Task: estimate the HSE06 result for perovskite NdCrO3 (remark: 4f moments left out).
Answer: maximum local magnetic moment 2.40 Bohr magnetons, volume magnetization μ0M 0.00 T and FM stabilisation energy against the most favourable competing order -47 meV per magnetic atom
Experiment gives it an ordered moment of 2.55 μB (for Cr, 4.2 K).

Q: What does r2SCAN+U give for TbAcFe2O6 in No. 26?
A: The ρ_calc is 8.13 g/cm^3 and the energy relative to the most stable decomposition products is 33 meV atom⁻¹.

Q: What does r²SCAN give for Ca2(CN2)F2 in No. 164?
A: The ρ_calc is 2.66 g/cm^3, the energy relative to the most stable decomposition products is 11 meV atom⁻¹ and the cohesive energy Ec is 5.70 eV atom⁻¹.

Task: estimate the HSE06 result for Ni3Se2S4 in P21/c.
Answer: theoretical band-gap energy 1.67 eV

Q: What does r²SCAN give for Sr2CoH6 in No. 225?
A: The magnetization M is 0.00 Bohr magnetons per atom.

Task: estimate the r²SCAN result for Ba2MnTcO6 in No. 164.
Answer: theoretical direct gap Eg^dir 1.17 eV

Q: What does HSE06 give for MgBe2F6 in C2?
A: The V/N is 13.9 Å3/atom.

Q: What does r²SCAN give for Li2SrGeO4 in I-42m?
A: The E_f is -2.43 eV atom⁻¹.